Calculated properties

Ta$_{2}$H [#12]
functional: PBE
mean density of states in a window of roughly ±0.2 eV centred on E$_{F}$: 0.530 states/eV per atom
mean magnitude of the group velocity on the Fermi surface: 5.367 10⁵ m/s

Pd [Fm-3m]
functional: PBEsol
mean density of states in a window of roughly ±0.2 eV centred on E$_{F}$: 2.144 states/eV per atom
mean magnitude of the group velocity on the Fermi surface: 2.951 10⁵ m/s
Voigt–Reuss–Hill shear modulus: 52.79 GPa
VRH-averaged elastic modulus E: 145.9 GPa
elastic constant C$_{11}$: 245.6 GPa
elastic constant C$_{12}$: 185.8 GPa
lab value: shear modulus 44.1 GPa (polycrystal, 293 K), Young's modulus 117 GPa (cold worked), C11 234.1 GPa (0 K, adiabatic), C12 176.04 GPa (single crystal, 300 K)

VZrSi$_{2}$ [#166]
functional: PBE+SOC
mean density of states in a window of roughly ±0.2 eV centred on E$_{F}$: 0.842 states/eV per atom
mean magnitude of the group velocity on the Fermi surface: 2.896 10⁵ m/s

1T-PtSe$_{2}$ [#164], under uniaxial strain of +1.2% in the [1-100] direction
functional: vdW-DF-cx
mean density of states in a window of roughly ±0.2 eV centred on E$_{F}$: 0.245 states/eV per atom